DFT results

As$_{2}$B$_{2}$In$_{2}$PSb (space group Pm, No. 6)
functional: DFT (r2SCAN)
remark: doubtful: the k-mesh, or the interpolation on it, may be too coarse
mean distance to the nearest neighbour: 2.232 Å
lattice constant a: 6.049 Å
lattice constant b: 3.934 Å
lattice constant c: 6.998 Å
mean distance from the B site to its 4 nearest neighbours: 2.178 Å